DFT results

MnFeAl4 (P4/mmm) by r2SCAN+DMFT at 600 K with a fixed double counting, paramagnetic => DMFT-calculated electronic gap of the paramagnet 0.0 eV, DMFT local moment μ_loc (instantaneous) 2.16 Bohr magnetons, long-lived local magnetic moment (DMFT) 1.18 Bohr magnetons
AgZnInTe3 (110) (C2221) by r2SCAN+rVV10 => surface energy γ 0.47 J/m2
YSbS4 (P-1) by the RPA on a reaction (on r2SCAN's orbitals) => RPA reaction energy for release of solid S -1.28 eV per S atom
Sc2OTe2 (C2/m) by r²SCAN => density 4.94 g cm⁻³, signed distance to the hull of all other phases (positive above) 69 meV atom⁻¹, cohesion energy 5.27 eV atom⁻¹
NbAg2 (10-12) (P6/mmm) by r²SCAN => WF 4.22 eV
yavapaiite-type BaZr(PO4)2 (001) by r2SCAN+rVV10 => surface energy γ 0.87 J/m2
ZnInPSe (R3m) by derived from G0W0@HSE06 => band gap increase from HSE06 to G0W0 0.30 eV
Tb3CoNi (C2/m), (001) surface by r²SCAN => WF 3.21 eV
Li2FeF5 (C2/c) by r2SCAN+U => modulus of rigidity (G) 29 GPa, Young's modulus E 75 GPa
Cr4Al (I4/m), no spin by r²SCAN => density 6.60 g cm⁻³, cohesion energy 3.38 eV atom⁻¹, density of states at the Fermi level 0.61 per eV per atom
Magnéli phase V6O11 by r2SCAN+U+rVV10 => modulus of rigidity (G) 98 GPa, Young's modulus E 254 GPa
Th2NiC (150) (Cmcm), treated as non-magnetic by r²SCAN => WF 3.32 eV
B1 KCl by DD-r2SCANH => smallest vertical gap relative to the band gap Eg, both from DD-r2SCANH 0.00 eV
CaNi12B6 (R-3m) by r²SCAN => formation energy per atom -0.36 eV atom⁻¹
TbCoGa4Ge (P4/mmm) by PBEsol+DMFT at 600 K with a fixed double counting, paramagnetic (remark: 4f levels left out; 4f moments left out) => DMFT-calculated electronic gap of the paramagnet 0.0 eV, DMFT quasiparticle mass enhancement m*/mb 1.13, γ_DMFT per f.u. 8.7 mJ/(mol K²), maximum DMFT instantaneous local moment √⟨m_z²⟩ 1.36 Bohr magnetons, largest screened local moment along one axis from paramagnetic DMFT 0.13 Bohr magnetons
Li5GaF8 (Cmmm) by G0W0@r2SCAN (with r2SCAN's spin-orbit coupling added) => computed smallest direct gap from G0W0 with spin-orbit coupling 12.51 eV, computed G₀W₀+SOC gap difference Eg(direct) − Eg(fundamental) 0.11 eV
ScTiO (P4/nmm) by r²SCAN => incompressibility 149 GPa
C3N3Cl3 (C2/c) by GW (G0W0@r2SCAN) => computed VBM–CBM gap 6.64 eV
Sc3NiGe2 (Pnma) by r²SCAN => incompressibility 95 GPa
La5Ge6 (Cmmm), (131) surface by r²SCAN => surface energy γ 0.74 J/m2
CuCdAlTe3 (I-42d) by r²SCAN => cell volume per atom 29.8 Å^3/atom
AgSn3Te4 (P2/c) by r2SCAN+rVV10 => formation energy per atom -0.23 eV atom⁻¹
Ca3Sn2O7 (Cmc21) by HSE => computed VBM–CBM gap 4.49 eV
SrAl2As2O7 (R-3) by r²SCAN => magnetization M 0.00 Bohr magnetons per atom
LuBi2O4Br (P4/mmm), wavelength: 589 by HSE => 589 nm refractive index calculated with the HSE06 hybrid functional 2.32, HSE06 birefringence at 589 nm 0.075
Mg(OH)F (Pnma) by r²SCAN => density 2.79 g cm⁻³, signed distance to the hull of all other phases (positive above) -5 meV atom⁻¹, cohesion energy 4.56 eV atom⁻¹; vs experimental value: Mg(OH)F (phase not stated): density = 2.743 g/cm³ (X-ray density, X-ray cell volume)
Pt2Bi3Sb (P21), (100) surface by r2SCAN+rVV10 => surface energy γ 0.81 J/m2
AgMg2AlSe4 (I-42m) by the RPA on formation and cohesion (on r2SCAN's orbitals) => atomisation energy per atom within the random phase approximation (RPA) 3.43 eV atom⁻¹, E_f (RPA) -1.155 eV atom⁻¹
Cr2GaC MAX phase (P63/mmc) by GGA-PBEsol (remark: the magnetic order is undecided) => largest local moment 0.26 Bohr magnetons, μ_0M_s 0.00 T, magnitude of the spin polarization at the Fermi level 0.00 %, magnetic energy difference ΔE = E_other − EFM (lowest-energy other order) -1 meV per magnetic atom
MnIr3 (Pm-3m) by r2SCAN+DMFT at 600 K with a fixed double counting => share of the density of states projected onto magnetic ions at the poorer gap edge in dynamical mean-field theory (0 if there is no gap or a wide band sets it) 0.00 %
sulvanite-type Cu3VTe4 (P-43m) by r2SCAN+rVV10 => modulus of rigidity (G) 22 GPa, Young's modulus E 56 GPa
NaGeTaO5 (C2/c) by r²SCAN => magnetization M 0.00 Bohr magnetons per atom